Formula & Space group & System & Theory & Conductivity mass with 10²⁰ electrons per cm³ at 300 K [mₑ] & Peak power factor with electrons at 300 K for 10 fs [μW/(cm K²)] & Peak power factor with electrons at 300 K for 10 fs along the best axis [μW/(cm K²)] & Conductivity mass with 10²⁰ holes per cm³ at 300 K [mₑ] & Peak power factor with holes at 300 K for 10 fs [μW/(cm K²)] & Peak power factor with holes at 300 K for 10 fs along the best axis [μW/(cm K²)] \\
\hline
K$_{3}$Cu$_{3}$W$_{2}$S$_{7}$ & P2$_{1}$ & temperature: 300, doping: 20 & r2SCAN with spin-orbit coupling & 0.68 & 9.0 & 14.3 & 1.59 & 16.0 & 49.1 \\